First-principles data

## Si(100)-(2×1) with every dimer capped by one OH and one H, the OH groups aligned on one side of the row, C atom (in C12H31MoN4; bonded to 3 H and N; C-N 1.46 Å; one of 2 alike) of reacted Mo(NtBu)2(NMe2)2 (turned into C12H31MoN4 (with H from the slab, on O)), adsorption density 0.42 nm⁻²
PBEsol ΔSCF on r²SCAN+rVV10 geometries results
remark: its lab check passed, but had no case like this; the surface is metastable, as it has a lower form; other products may be lower
EB(C 1s) (adsorbate-free surface E_vac = 0, calibrated to one experimental line): 289.50 eV